First-principles data

r²SCAN+SOC predicts that YRh4Ge2 (P42/mnm) (remark: doubtful: it includes the strain energy of another functional's geometry) has a formation enthalpy of -0.75 eV/atom.